Task: estimate the revPBE result for a 2D slab of ordered NbMoS2.5Se1.5.
Answer: density of states within about 0.2 eV of the Fermi level 0.522 states/eV per atom

Q: What does DFT-PBE give for TiSiC2 (space group Cm)?
A: The shortest distance from Ti to its first shell of neighbours is 1.982 Å and the longest distance from Ti to its first shell of neighbours is 2.081 Å.